Calculated properties

Compound  Case  Theory  Remark  Adsorption energy (negative if bound) [eV]
MeSH adsorbed on hydroxylated monoclinic HfO2(-111), with 2.3 terminal OH and 2.3 bridging OH per nm²  associative (non-dissociative) adsorption at 0.76 nm⁻²  r2SCAN+rVV10  not checked against measurements  -1.05
N,N'-di-tert-butylacetamidine adsorbed on α-cristobalite SiO2(101) with 4.9 single silanols per nm²  associative (non-dissociative) adsorption at 0.61 nm⁻²  ωB97M-V//r2SCAN+rVV10  the same calculation in r2SCAN+rVV10 missed its lab check  -1.16
SiI₄ adsorbed on H-terminated Si(111), with one H on each top Si atom  associative (non-dissociative) adsorption at 0.87 nm⁻²  HSE06-D3//r2SCAN+rVV10  not checked against measurements  -0.72
(3-dimethylaminopropyl)dimethylindium adsorbed on hydroxylated α-Al2O3(0001), with 15.3 bridging OH per nm²  coverage 0.73 per nm², intact  r2SCAN+rVV10  not checked against measurements  -0.83